Computed values

1. ordered W0.5Mo0.5Te2 in Pmn2_1, atomically thin sheet, thickness of 3 layers: optB88-vdW density of states within about 0.2 eV of the Fermi level 0.249 states/eV per atom
2. B2 GaCo: LDA (VWN) density of states within about 0.2 eV of the Fermi level 0.643 states/eV per atom, mean Fermi velocity 2.526 10⁵ m/s
3. Ni2In-type MnCoGe (11-20), 6.1-Å-thick slab: PBEsol density of states within about 0.2 eV of the Fermi level 0.903 states/eV per atom, spin polarisation near the Fermi level -24.36 %, largest spin moment on one atom 3.264 μB
4. WReSe4 in Cm: PBE+D3(BJ) density of states within about 0.2 eV of the Fermi level 0.383 states/eV per atom
5. LaCuAl3 in I4mm, (100) surface, 10.6 Å film: r2SCAN density of states within about 0.2 eV of the Fermi level 0.460 states/eV per atom
6. Ag2InSn, (010)-oriented film, about 10 Å thick, orientation given in the ordered crystal's axes, with aluminum in place of the outermost indium: PBEsol (remark: doubtful) density of states within about 0.2 eV of the Fermi level 0.414 states/eV per atom
7. Cu5Zn2 in C2/m, (001) surface, 5.8 Å film: PBEsol density of states within about 0.2 eV of the Fermi level 0.272 states/eV per atom
8. Zr2TiSe6 in C2/m: LDA density of states within about 0.2 eV of the Fermi level 0.169 states/eV per atom
9. CuS (001) in Cmcm, 21.1-Å-thick slab: LDA density of states within about 0.2 eV of the Fermi level 0.223 states/eV per atom
10. Ge3Si2C (11-20) in P3m1, 5.6-Å-thick slab: PBEsol density of states within about 0.2 eV of the Fermi level 0.267 states/eV per atom
11. CaBAs (010) in C2/m, 7.1-Å-thick slab: r2SCAN (remark: doubtful) density of states within about 0.2 eV of the Fermi level 0.128 states/eV per atom
12. TiMo2 in Fmmm: LDA density of states within about 0.2 eV of the Fermi level 1.033 states/eV per atom, mean Fermi velocity 4.719 10⁵ m/s
13. W2Si3Ge in Amm2, (010) surface, 6.9 Å film: PW91 (remark: doubtful) density of states within about 0.2 eV of the Fermi level 0.633 states/eV per atom
14. Pt2Mo-type VNi2 (001) in Immm, 15.0-Å-thick slab: PBEsol density of states within about 0.2 eV of the Fermi level 1.102 states/eV per atom
15. TiCrC2 in R-3m, (11-20) surface, 7.3 Å film: r2SCAN density of states within about 0.2 eV of the Fermi level 0.546 states/eV per atom
16. RuOCl2 in Immm, sheet, 3 layers: LDA density of states within about 0.2 eV of the Fermi level 0.252 states/eV per atom
17. LiAg (10-10) in R-3m, 4.2-Å-thick slab: PBE density of states within about 0.2 eV of the Fermi level 0.407 states/eV per atom
18. beta-AuSe (010), 3.8-Å-thick slab: PBEsol density of states within about 0.2 eV of the Fermi level 0.216 states/eV per atom
19. CrNiTe2 in Imm2, (010) surface, 11.4 Å film: PBEsol density of states within about 0.2 eV of the Fermi level 0.722 states/eV per atom, spin polarisation near the Fermi level 23.79 %, largest spin moment on one atom 3.978 μB
20. MgCd3 in Pm-3m: PBE density of states within about 0.2 eV of the Fermi level 0.369 states/eV per atom, mean Fermi velocity 11.91 10⁵ m/s
21. TiNbC2 in R-3m, (11-20) surface, 4.6 Å film: PBEsol density of states within about 0.2 eV of the Fermi level 0.594 states/eV per atom
22. ordered Hf0.5Ti0.5Si2 (110) in F222, 4.3-Å-thick slab: PBE density of states within about 0.2 eV of the Fermi level 0.498 states/eV per atom
23. Al2Cu in C2/m, (100) surface, 20.1 Å film: r2SCAN density of states within about 0.2 eV of the Fermi level 0.315 states/eV per atom
24. HfSn2, (0001)-oriented film, thickness of about 13 Å, with substitution of the outermost Sn by Pb: PBE density of states within about 0.2 eV of the Fermi level 0.723 states/eV per atom
25. InAlNSb in R3m: PBE density of states within about 0.2 eV of the Fermi level 0.243 states/eV per atom
26. CdI2-type FeBr2 in P-3m1, atomically thin sheet, 1-layer-thick film: LDA density of states within about 0.2 eV of the Fermi level 1.256 states/eV per atom, spin polarisation near the Fermi level -100 %, largest spin moment on one atom 3.329 μB
27. Pd2GeSi in P21: PBEsol density of states within about 0.2 eV of the Fermi level 0.300 states/eV per atom
28. ZrSnS2Se2 in P2/m, sheet, 1 layer: PBE+rVV10L (remark: doubtful) density of states within about 0.2 eV of the Fermi level 0.133 states/eV per atom
29. ordered Ta0.5Nb0.5C in P4/mmm: optB86b-vdW density of states within about 0.2 eV of the Fermi level 0.337 states/eV per atom, mean Fermi velocity 8.625 10⁵ m/s
30. FeBC in P63mc, (10-10) surface, 7.1 Å film: PBE density of states within about 0.2 eV of the Fermi level 0.549 states/eV per atom, spin polarisation near the Fermi level -43.21 %, largest spin moment on one atom 2.624 μB
31. TaC, (001) film, about 11 Å thick: PBEsol density of states within about 0.2 eV of the Fermi level 0.349 states/eV per atom
32. Heusler LiNi2Sn: PBEsol density of states within about 0.2 eV of the Fermi level 0.636 states/eV per atom, mean Fermi velocity 5.214 10⁵ m/s